Calculated properties

## W in Im-3m, Ti dissolved
r²SCAN results
remark: this method missed its lab check on differences between solutes
equilibrium Ea for diffusion via vacancies, from the ground-state site: 5.62 eV

## Ta in Im-3m, Ni dissolved
optB86b-vdW on r2SCAN geometries results
remark: the same calculation in r2SCAN missed its lab check on differences between solutes
equilibrium Ea for diffusion via vacancies, from the ground-state site: 4.12 eV